DFT results

PBEsol run on Al2AsSb in P3m1, neutral As vacancy (site 2 of 3), 48-atom cell finished: mean outward shift of the defect site's first shell of neighbours = -0.417 Å, largest shift of a host atom = 1.118 Å